MACE-MPA-0 (machine-learned potential) gives ordered TiNiGe<sub>0.25</sub>Si<sub>0.75</sub> [Pm, no. 6] (sheared by +4.5% between the [010] and [001] axes) an E(ε) − E(0) of 8.602 meV per atom and a τ of 4.532 GPa. PET-MAD-S 1.6+D3(BJ) (machine-learned potential) predicts that ordered W<sub>0.75</sub>Mo<sub>0.25</sub>S<sub>2</sub> [Imm2, no. 44] (sheared by +2.25% between the [100] and [010] axes) has an E(ε) − E(0) of 0.420 meV per atom and a τ of 0.294 GPa. MACE-MPA-0+D3(BJ) (machine-learned potential) predicts that MgZn4O5 [R3m] (+4.5% biaxial strain in the (0001) plane) has an E(ε) − E(0) of 35.39 meV per atom and an avg. in-plane stress (+ = tension) of 9.873 GPa. PBE+D3(BJ) predicts that SeS<sub>2</sub> [C2, no. 5] (+1% (010) biaxial strain) has an E(ε) − E(0) of 0.949 meV per atom and an avg. in-plane stress (+ = tension) of 0.639 GPa. SevenNet-l3i5 (machine-learned potential) predicts that ordered LiTa<sub>0.5</sub>Nb<sub>0.5</sub>O<sub>3</sub> [R3, no. 146] (+1.5% (0001) biaxial strain, out-of-plane dimension fixed) has an E(ε) − E(0) of 4.839 meV per atom and an avg. in-plane stress (+ = tension) of 4.333 GPa. DFT-PBE gives ordered Sn<sub>0.75</sub>Ge<sub>0.25</sub>O<sub>2</sub> [P2, no. 3] (uniaxial strain ε = +2% along [010]) an E(ε) − E(0) of 2.279 meV per atom and a uniaxial tensile stress (negative in compression) of 2.982 GPa. DFT-PBEsol predicts that Na4TiP2O9 [Cmme] (+4.5% shear strain between [010] and [100]) has an E(ε) − E(0) of 1.165 meV per atom and a τ of 0.885 GPa. DFT-PBEsol predicts that TaNb<sub>2</sub>N<sub>3</sub> [R32, no. 155] (-1% (0001) biaxial strain) has an E(ε) − E(0) of 5.588 meV per atom and an avg. in-plane stress (+ = tension) of -8.230 GPa. PET-MAD-S 1.6 (machine-learned potential) predicts that Hf2ZrTiO8 [Pm] (+1.6% uniaxial strain along [010]) has an E(ε) − E(0) of 1.780 meV per atom and a uniaxial tensile stress (negative in compression) of 3.165 GPa. DFT (r2SCAN) predicts that SnSi<sub>5</sub>Ge<sub>6</sub> [P3m1, no. 156] (-1.5% (0001) biaxial strain) has an E(ε) − E(0) of 5.748 meV per atom and an avg. in-plane stress (+ = tension) of -2.895 GPa. MACE-MPA-0 (machine-learned potential) predicts that SrTiNi2Bi2 [R3m] (+1.6% biaxial strain in the (0001) plane, other dimensions held) has an E(ε) − E(0) of 5.380 meV per atom and an avg. in-plane stress (+ = tension) of 2.232 GPa. PET-OMat-S (machine-learned potential) predicts that Li<sub>4</sub>SrSe<sub>2</sub>I<sub>2</sub> [P4/mmm, no. 123] (sheared by +4.5% between the [001] and [100] axes) has an E(ε) − E(0) of 1.482 meV per atom and a τ of 0.381 GPa. SevenNet-l3i5 (machine-learned potential) predicts that K2NaCl3 [P-3m1] (-2.4% biaxial strain in the (0001) plane) has an E(ε) − E(0) of 3.328 meV per atom and an avg. in-plane stress (+ = tension) of -0.790 GPa. GFN1-xTB (tight binding) gives SnSi<sub>2</sub>Ge<sub>3</sub> [Cc, no. 9] (+0.75% (001) biaxial strain) an E(ε) − E(0) of 1.232 meV per atom and an avg. in-plane stress (+ = tension) of 1.060 GPa. DFT-PBEsol predicts that MoGeSi [I4mm, no. 107] (+1.6% (001) biaxial strain) has an E(ε) − E(0) of 9.505 meV per atom and an avg. in-plane stress (+ = tension) of 6.746 GPa. DFT-PBE predicts that ordered In<sub>0.5</sub>Al<sub>0.5</sub>P [P-4m2, no. 115] (+0.5% (001) biaxial strain) has an E(ε) − E(0) of 0.365 meV per atom and an avg. in-plane stress (+ = tension) of 0.518 GPa. DFT-PBEsol predicts that ordered Sc<sub>0.5</sub>In<sub>0.5</sub>N [R-3m, no. 166] (uniaxial strain ε = -2.25% along [0001]) has an E(ε) − E(0) of 5.947 meV per atom and a uniaxial tensile stress (negative in compression) of -7.094 GPa. rigid-ion Morse (force field) gives ordered Mg<sub>0.5</sub>Zn<sub>0.5</sub>O [P3m1, no. 156] (-4.5% (0001) biaxial strain) an E(ε) − E(0) of 28.29 meV per atom and an avg. in-plane stress (+ = tension) of -9.172 GPa. DFT-PBE predicts that Ni<sub>3</sub>Cu<sub>5</sub> [P2/m, no. 10] (-1.5% (010) biaxial strain) has an E(ε) − E(0) of 4.297 meV per atom and an avg. in-plane stress (+ = tension) of -3.915 GPa. DFT-PBEsol predicts that LiAgSe [P21] (+0.5% biaxial strain in the (001) plane) has an E(ε) − E(0) of 0.139 meV per atom and an avg. in-plane stress (+ = tension) of 0.313 GPa. MACE-MPA-0 (machine-learned potential) predicts that a two-dimensional structure of MoTe<sub>2</sub> (in-plane strain: +1.6%, biaxial) has an E(ε) − E(0) of 5.081 meV per atom and an average in-plane stress σ<sub>2D</sub> (+ tensile, − compressive) of 1.318 N/m. PET-MAD-S 1.6 (machine-learned potential) predicts that CoNi<sub>3</sub>Si<sub>8</sub> [Pmmm, no. 47] (+2% (001) biaxial strain, out-of-plane dimension fixed) has an E(ε) − E(0) of 10.51 meV per atom and an avg. in-plane stress (+ = tension) of 6.068 GPa. PET-OMat-S (machine-learned potential) gives Ge<sub>2</sub>SiN<sub>4</sub> [R3m, no. 160] (+1.5% (0001) biaxial strain, out-of-plane dimension fixed) an E(ε) − E(0) of 8.096 meV per atom and an avg. in-plane stress (+ = tension) of 8.665 GPa. rev-vdW-DF2 predicts that MoSeTe [P-3m1, no. 164] (+1% (0001) biaxial strain) has an E(ε) − E(0) of 2.208 meV per atom and an avg. in-plane stress (+ = tension) of 1.698 GPa. GFN1-xTB (tight binding) gives Ga4PAs3 [Pc] (+3% biaxial strain in the (010) plane, other dimensions held) an E(ε) − E(0) of 17.47 meV per atom and an avg. in-plane stress (+ = tension) of 3.685 GPa. SevenNet-0 (machine-learned potential) gives orthorhombic InS [Pnnm] (+4.5% shear strain between [100] and [001]) (remark: doubtful: it relaxed to a cell whose proportions differ from the given one's by over 8%) an E(ε) − E(0) of 1.636 meV per atom and a τ of 0.444 GPa. Stillinger-Weber (force field) gives ordered ZnS<sub>0.5</sub>Se<sub>0.5</sub> [P-4m2, no. 115] (+1.5% (001) biaxial strain) an E(ε) − E(0) of 3.005 meV per atom and an avg. in-plane stress (+ = tension) of 1.484 GPa. EAM (force field) gives TiCuAl<sub>2</sub> [Imm2, no. 44] (uniaxial strain ε = +1.5% along [010]) (remark: doubtful: it relaxed to a cell whose proportions differ from the given one's by over 8%) an E(ε) − E(0) of 1.290 meV per atom and a uniaxial tensile stress (negative in compression) of 1.737 GPa. DFT-PBEsol gives Cu<sub>2</sub>O [Pn-3m, no. 224] (+1.2% (111) biaxial strain) an E(ε) − E(0) of 0.207 meV per atom and an avg. in-plane stress (+ = tension) of 0.271 GPa. PET-MAD-S 1.6 (machine-learned potential) predicts that Ga<sub>6</sub>N<sub>5</sub>P [P3m1, no. 156] (+3% (0001) biaxial strain, out-of-plane dimension fixed) has an E(ε) − E(0) of 24.79 meV per atom and an avg. in-plane stress (+ = tension) of 9.832 GPa. PET-MAD-S 1.6 (machine-learned potential) predicts that In6PAs3Sb2 [P3m1] (-3.6% biaxial strain in the (0001) plane, other dimensions held) has an E(ε) − E(0) of 31.91 meV per atom and an avg. in-plane stress (+ = tension) of -5.121 GPa. DFT (LDA) predicts that a sheet of MoS2 (+1.6% uniaxial strain in its plane, at right angles to a shortest lattice vector) has an E(ε) − E(0) of 3.067 meV per atom and a uniaxial membrane stress (negative in compression) of 2.121 N/m.